DFT results

At the HSE03 level, Ag2CuMg [Pmm2] shows a lowest optical phonon at the zone centre (negative if imaginary) of 96.77 cm⁻¹.
According to HSE, Sr<sub>2</sub>LaNbO<sub>6</sub> [#148] has a volume of 15.2 Å³/atom.
According to GGA-PBEsol, KGeP [#156] (remark: doubtful) has a mean electronic relative permittivity of 9.690 and a long-wavelength refractive index (mean over directions) of 3.113.
According to PET-MAD-S 1.6 (machine-learned potential), Mg<sub>3</sub>Pd<sub>4</sub>Zn<sub>2</sub> [#164] has a volume of 15.2 Å³/atom.
At the r2SCAN+rVV10 level, CaGeBr<sub>4</sub> [#12] shows a mean distance from the Br site to its 3 nearest neighbours of 2.852 Å.
According to BLYP+D3(BJ), ordered In<sub>0.2</sub>Al<sub>0.8</sub>P [#160] (-0.5% biaxial strain parallel to (0001)) has a theoretical smallest direct gap of 2.121 eV.
According to HISS+SOC, NaAlHf<sub>2</sub>O<sub>6</sub> [#146] has a shear modulus (Hill average) of 98.35 GPa, a Young's modulus (Hill average) of 248.2 GPa, an elastic constant C11 of 323.8 GPa, an elastic constant C12 of 131.1 GPa, an elastic constant C13 of 95.70 GPa and an elastic constant C33 of 281.1 GPa.
At the GGA-PBEsol level, Al<sub>5</sub>AgSe<sub>8</sub> [#216] (remark: doubtful) shows a mean electronic relative permittivity of 8.727 and a long-wavelength refractive index (mean over directions) of 2.954.
At the optPBE-vdW level, CSi<sub>3</sub> [#10] shows a volume of 15.4 Å³/atom.
At the GGA-PBEsol level, molybdenum diphosphide [#12] (-1.5% biaxial strain parallel to (001)) shows a density of states within about 0.2 eV of the Fermi level of 0.204 states/eV per atom, an energy relative to the unstrained cell of 7.849 meV/atom and a mean in-plane stress, positive in tension of -6.086 GPa.
According to r²SCAN, MoB2 [Pmmn] has a density of 6.822 g/cm³, a mean distance to the nearest neighbour of 1.954 Å, a lattice constant a of 2.923 Å, a lattice constant b of 4.635 Å, a lattice constant c of 4.225 Å and a mean distance from the Mo site to its 8 nearest neighbours of 2.308 Å. Measurements on MoB2 (phase not stated) find a density of 7.78 g/cm³ (X-ray density from lattice constants).
According to r²SCAN, CuPt-type PdAg has a volume of 15.9 Å³/atom.